Computed values

bare (111) face of copper, reaction [C6H5N]H* + Hf(NO3)4 → [C6H5N]Hf(NO3)3* + HNO3 at a full inhibitor layer of aniline (bound by aniline → C6H6N* + ½ H2; 5.4 per nm²), 1.48 nm² cell, gas at 10 Pa by transition-state theory on rev-vdW-DF2//r²SCAN+rVV10 (remark: not checked against measurements; a lower path may exist; from a constrained structure, not a true saddle; the final products' energy is unknown; with estimated vibrations) → log10(r_net / s⁻¹) per site at 150 °C, competing reactions neglected -91.4, log10(r_net / s⁻¹) per site at 250 °C, competing reactions neglected -74.1, log10(r_net / s⁻¹) per site at 350 °C, competing reactions neglected -62.3
Pca2₁ Hf0.5Zr0.5O2 with 6.25% Sc on cation sites and 3.12% F on anion sites, stress-free, one quasi-random Hf15Zr15Sc2O62F2 cell by r2SCAN meta-GGA (remark: not checked against measurements) → polycrystalline bulk modulus in the Hill approximation 210 GPa, G_H 110 GPa
an adlayer of acac on Al-terminated RuAl(100), 1.61 nm² cell, acac: acetylacetonate by r²SCAN+rVV10//rev-vdW-DF2 (remark: not checked against measurements) → average formation energy per adsorbate at a coverage of 0.6 nm⁻², relative to gas-phase CH4, H2O and H2 3.67 eV, average formation energy per adsorbate at a coverage of 2.5 nm⁻², relative to gas-phase CH4, H2O and H2 3.41 eV, average formation energy per adsorbate at a coverage of 3.1 nm⁻², relative to gas-phase CH4, H2O and H2 3.49 eV, average formation energy per adsorbate at a coverage of 3.7 nm⁻², relative to gas-phase CH4, H2O and H2 3.78 eV, average formation energy per adsorbate at a coverage of 5.0 nm⁻², relative to gas-phase CH4, H2O and H2 4.48 eV
InGaZnO4 (No. 10), tin at the indium position, Ga and Zn ordered in rows, charge +1, on the In site with 6 O at 2.17 to 2.23 Å, atom: O with 1 Zn at 2.02 Å, 1 Sn at 2.08 Å and 2 In at 2.20 to 2.21 Å, 2.1 Å from the defect by PBEsol ΔSCF on r²SCAN geometries (remark: such values missed their lab check) → O 1s BE shift referenced to the same crystallographic site in the pristine host 0.65 eV, O 1s binding energy minus its site-averaged value in the defect-free lattice 0.41 eV